Ga2 Mg1 N4 Sn1 in I-42m was studied in r2SCAN meta-GGA, where its energy of formation equals -0.53 eV per atom.

Within DFT (PBEsol), Au2 Bi2 Ca3 in Cmmm is found to have an energy of formation of -0.80 eV per atom.

Within r2SCAN+rVV10, As3 Ba4 in I-43d is found to have a volume of 34.8 Å³ per atom.

Within r2SCAN+rVV10, the (110) surface of CuBe2GaTe4 in I-42m is found to have a surface energy of 0.53 J/m².

Within r2SCAN, with HSE06's ε∞, Cr1 O7 P2 in P2_1 is found to have a highest vibration at Γ, with the longitudinal shift of 1261 cm⁻¹.

BaMg2Sn2 in P4/nmm was studied in r2SCAN, from the optical spectrum, where its plasma energy of the free electrons equals 3.04 eV.

Ce4 Ge5 Si2 in Cm was studied in r2SCAN meta-GGA (remark: the magnetic order is undecided), where its largest atomic moment equals 1.00 μB, its magnetisation equals 0.00 T and its size of the spin polarisation at Fermi level equals 0.00 %.

MgPd2Si in Fm-3m was studied in r2SCAN, from the optical spectrum, where its plasma energy of the free electrons equals 7.49 eV.